DFT results

compound, space group, functional, computed min. direct gap [eV], expt.
Ti3CaBa2O9, "Cmmm, no. 65", r2SCAN meta-GGA, 2.336, -
strontium titanate, "Amm2, no. 38", rSCAN, 2.744, "SrTiO3 (cubic perovskite, Pm-3m): smallest direct gap = 3.75 eV (Γ-Γ)"